First-principles data

Crystal; Space group; Case; Functional; Result; lab value
ZrTa2C3; C2/m; -; GGA-PBEsol; "density 11.82 g/cm³; energy above competing phases -1 meV/atom; states at Fermi level 0.27 per eV per atom"; -
CsLaTe2; R-3m; -; r2SCAN+rVV10; "density 5.10 g/cm³; energy above competing phases -110 meV/atom; cohesive energy 4.26 eV/atom"; -
LaCo2Al; Pmma; -; r²SCAN; "density 6.33 g/cm³; cohesive energy 4.45 eV/atom; states at Fermi level 0.75 per eV per atom"; -
Cd31MoTe24Se8; Cmm2; -; r2SCAN+rVV10; "density 5.75 g/cm³; energy above competing phases 50 meV/atom; cohesive energy 2.53 eV/atom"; -
ordered Cs0.5Rb0.5; Pmma; -; r²SCAN; "density 1.68 g/cm³; energy above competing phases -4 meV/atom; cohesive energy 0.73 eV/atom; states at Fermi level 0.74 per eV per atom"; -
KCuZnTiSe3S; Ama2; -; r²SCAN; "density 3.89 g/cm³; energy above competing phases 42 meV/atom; cohesive energy 3.76 eV/atom"; -
Rh3Au3Zn4; Pmma; -; r²SCAN; "density 13.15 g/cm³; cohesive energy 3.53 eV/atom; states at Fermi level 0.25 per eV per atom"; -
InZr3S6; P-31m; -; r²SCAN; "density 3.57 g/cm³; energy above competing phases 13 meV/atom; cohesive energy 5.32 eV/atom; states at Fermi level 0.35 per eV per atom"; -
Pt5Zn2AlSi7; R3m; -; r²SCAN; "density 9.12 g/cm³; energy above competing phases 20 meV/atom; cohesive energy 5.05 eV/atom; states at Fermi level 0.28 per eV per atom"; -
Cu3As (tricopper arsenide); P6_3cm; -; r²SCAN; "density 8.27 g/cm³; energy above competing phases 70 meV/atom; cohesive energy 3.57 eV/atom; states at Fermi level 0.20 per eV per atom"; Cu3As (hexagonal): density 8 g/cm³
TlIn4Al6IrO18; P312; -; r2SCANh; density 6.72 g/cm³; -
Sn2GeO6; P42/mnm; -; r²SCAN; "density 6.74 g/cm³; energy above competing phases 28 meV/atom; cohesive energy 4.87 eV/atom"; -
MgZnBeTe3; P31; -; r2SCAN+rVV10; "density 4.82 g/cm³; energy above competing phases 27 meV/atom; cohesive energy 3.13 eV/atom"; -
Hf12Al4C9; P-3m1; -; r²SCAN; "density 11.05 g/cm³; cohesive energy 7.30 eV/atom; states at Fermi level 0.161 per eV per atom"; -
Hg2Mo3I8; P-1; -; r2SCAN+rVV10; "density 6.35 g/cm³; energy above competing phases 20 meV/atom; cohesive energy 2.77 eV/atom"; -
W2Ni2B2H; Amm2; NSP calculation; r²SCAN; "density 13.05 g/cm³; cohesive energy 5.89 eV/atom; states at Fermi level 0.424 per eV per atom"; -
SrLaAlZrO6; R3; -; r²SCAN; "density 5.93 g/cm³; energy above competing phases 44 meV/atom; cohesive energy 6.77 eV/atom"; -
TiO2-II; Pbcn; -; r2SCAN+rVV10; "density 4.35 g/cm³; energy above competing phases -148 meV/atom; cohesive energy 6.92 eV/atom"; "density 4.329 g/cm³ (TiO2 II (α-PbO2 type)); TiO2 (rutile, P42/mnm): cohesive energy 6.6 eV per atom"
LuSn2NbO6; R3; -; r²SCAN; "density 5.57 g/cm³; energy above competing phases 142 meV/atom; cohesive energy 5.91 eV/atom"; -
Ni(HNO3)(NO3)2; Cc; -; r2SCAN+U+rVV10; "density 2.53 g/cm³; energy above competing phases 17 meV/atom"; -
Ti10Hg7N6; R3m; -; r²SCAN; "density 9.74 g/cm³; energy above competing phases 27 meV/atom; cohesive energy 4.54 eV/atom; states at Fermi level 0.48 per eV per atom"; -
MgGa2N2; P6_3/mmc; -; r²SCAN; "density 5.49 g/cm³; energy above competing phases -5 meV/atom; cohesive energy 4.05 eV/atom"; -
CrMnB3; Cmcm; -; r²SCAN; "density 4.84 g/cm³; cohesive energy 5.12 eV/atom; states at Fermi level 0.221 per eV per atom"; -
ordered Ba0.5Ca0.5Al2Si2O8; P-1; -; r²SCAN; "density 3.05 g/cm³; energy above competing phases 19 meV/atom; cohesive energy 6.42 eV/atom"; -